Calculated properties

LDA run on (Ga, Sb) co-doped anatase TiO2 (1 Ga_Ti + 1 Sb_Ti in 16 f.u.), stress-free, lowest-energy arrangement identified (remark: the same calculation in r2SCAN+rVV10 missed its lab check; these methods wrongly put other TiO2 phases below rutile) finished: energy relative to the rutile phase = 7.7 meV per formula unit
LDA run on α-PbO2-type TiO2 with 2 La and 1 W both substituting for Ti per 16 formula units, stress-free, lowest-energy arrangement identified (remark: the same calculation in r2SCAN+rVV10 missed its lab check; the rutile cell is partly reconstructed; the rutile cell can't hold a distortion that may lower it; the α-PbO2-type cell is partly reconstructed; these methods wrongly put other TiO2 phases below rutile; the α-PbO2-type cell's phonons weren't tested) finished: energy relative to the rutile phase = -115.3 meV per formula unit